DFT results

- ZnSiCS in P3m1, keeping the CdSiCS lattice: RPBE hole effective mass (harmonic mean over directions) 0.387 m₀
- ordered Sc0.75In0.25N in P2_1/m: GGA-PBEsol electron effective mass m* 0.45 m₀
- SrCaBr4 in P4/nmm: DFT-LDA electron effective mass m* 0.31 m₀
- WRuN in P4/nmm, -1.2% uniaxial strain along [100]: PET-OMat-S (machine-learned potential) cell volume per atom 12 Å3/atom